magnesium hydride (Cmce) by HSE06+D3 -> magnetic moment per atom 0.00 μB per atom
PtSn2O6 (P4_2/mnm) by r²SCAN -> volumetric mass density 8.33 g cm⁻³, energy relative to the most stable decomposition products 11 meV per atom, cohesion energy 4.69 eV per atom
Be2BPN4 (I-4), temperature: 300 by Boltzmann equation in the hybrid HSE06 -> HSE06-BTE ⟨κl⟩ at 300 K 287.74 W/mK, HSE06 Boltzmann-transport lattice thermal conductivity κl along the poorest-conducting direction at 300 K 274.29 W/mK, lattice thermal conductivity anisotropy ratio κ_max/κ_min at 300 K (BTE, HSE06) 1.15, HSE06 mean relative line width of the phonon modes at 300 K from the Peierls-Boltzmann equation 0.10 %, κC/(κP + κC) at 300 K (phonon BTE, HSE06) 0.03 %
Cs6SBr (C2/m) by phonons alone in r2SCAN, at 300 K (remark: relaxed again to a b axis 6% longer than its try's) -> electron MFP at 300 K from r²SCAN 15.3 nm
PF3 (Pnma) by HSEsol -> calculated minimum vertical gap between the valence and conduction bands 7.36 eV, volumetric mass density 1.52 g cm⁻³, energy relative to the most stable decomposition products 36 meV per atom
Ca4ZrN3 (P21/m), wavelength: 633, thickness: 10 by r2SCAN, from the optical spectrum -> free-carrier plasma frequency ωp 2.20 eV
Sr5CaSn2Se4S4 (Cm) by r2SCAN+rVV10 -> magnetic moment per atom 0.00 μB per atom
CaGe2O5 (P-1) by G0W0@r2SCAN -> calculated minimum direct G0W0 band gap without excitonic effects 5.61 eV